First-principles data

r2SCAN gives Cu2InGaS4 (I-42m) an isochoric specific heat at 298 K of 0.411 J/(g K).
r2SCAN+rVV10 predicts that sulvanite Cu3NbTe4 (P-43m, No. 215) has an isochoric specific heat at 298 K of 0.240 J/(g K).
r2SCAN gives spodiosite-type Ca2(AsO4)Cl an isochoric specific heat at 298 K of 0.618 J/(g K).
r2SCAN+U predicts that triclinic MnNbF6 (P-1, No. 2) has an isochoric specific heat at 298 K of 0.654 J/(g K).
r2SCAN gives trigonal InGa2F9 (P321, No. 150) an isochoric specific heat at 298 K of 0.579 J/(g K).
r2SCAN predicts that hexagonal LiBC (P6_3/mmc, No. 194) has an isochoric specific heat at 298 K of 1.32 J/(g K).
r2SCAN gives orthorhombic PrZr2F11 (Ibam, No. 72) an isochoric specific heat at 298 K of 0.555 J/(g K).
r2SCAN+rVV10 gives monoclinic SnI2 (C2/m, No. 12) an isochoric specific heat at 298 K of 0.199 J/(g K).